OFR2 gives Sb<sub>Ti</sub> in NiAs-type titanium monoselenide (site fraction 1/18) (remark: doubtful: it includes the strain energy of another functional's geometry) a ΔE<sub>sub</sub> of 4.08 eV.
DFT-PBEsol predicts that As<sub>Si</sub> (next to 3 Pd, 1 Si and 5 Ti) in Ti<sub>2</sub>PdSi<sub>2</sub> [C2/m] (site fraction 1/12) has a ΔE<sub>sub</sub> of 0.56 eV.
hybrid DFT (HSE06) predicts that Tl<sub>In</sub> (site 3 of 3) in Sr<sub>2</sub>AuIn<sub>3</sub> [Cm] (site fraction 1/12) has a ΔE<sub>sub</sub> of 0.27 eV.
DFT (LDA) gives Sn substituting for Al in LaNiAl [P21/c] (1 in 8) (remark: doubtful: it includes the strain energy of another functional's geometry) a ΔE<sub>sub</sub> of -0.42 eV.
DFT-PBEsol gives Nb<sub>Ta</sub> in Ti<sub>6</sub>TaSiC<sub>4</sub> [P-6m2] (site fraction 1/4) a ΔE<sub>sub</sub> of 0.00 eV.
rVV10 predicts that In<sub>V</sub> (6-fold site) in Mo<sub>2</sub>V<sub>2</sub>STe<sub>7</sub> [P3m1] (site fraction 1/6) has a ΔE<sub>sub</sub> of 2.04 eV.
TM predicts that Sr substituting for W in WP2 [C2/m] (1 in 12) (remark: doubtful: it includes the strain energy of another functional's geometry) has a ΔE<sub>sub</sub> of 3.44 eV.
DFT (r2SCAN) gives In substituting for Pd in Zr3PtPd2Zn3 [P31m] (1 in 6) a ΔE<sub>sub</sub> of 1.15 eV.